Calculated properties

PET-MAD-S 1.6 (machine-learned potential) run on ordered Mo₀.₅W₀.₅Te₂, 2D sheet (remark: without LO-TO splitting) finished: top zone-centre optical mode = 274 cm-1
GGA-PBEsol run on PbGeSi2O8 (space group C2) finished: formation energy = -1.92 eV atom⁻¹
GGA-PBE run on GePbS₄ (space group Cmmm) finished: formation energy = 0.13 eV atom⁻¹
SevenNet-0 (machine-learned potential) run on AlCo (space group Cm), -1% biaxial strain in the (010) plane (remark: doubtful: it relaxed to a cell whose proportions differ from the given one's by over 8%) finished: volume = 12.1 Å^3/atom
PET-OMat-S (machine-learned potential) run on Al₂NbRu₃ (space group P3̄m1) finished: bulk modulus B = 215 GPa
MACE-MPA-0 (machine-learned potential) run on CoRu (space group P3m1) finished: volume = 12.6 Å^3/atom
PBE+D3(BJ) run on FeS (space group P4/nmm), -0.8% biaxial strain in the (001) plane finished: strain perpendicular to the (001) plane = 0.845 %
GGA-PBEsol run on MoSi₂Ti (space group Pmm2) finished: density = 5.806 g/cc, average nearest-neighbour interatomic distance = 2.601 angstrom, a = 3.067 angstrom, cell parameter along the b axis = 3.999 angstrom, c lattice constant = 4.663 angstrom, avg. NN distance at the Mo site (12 neighbors) = 2.741 angstrom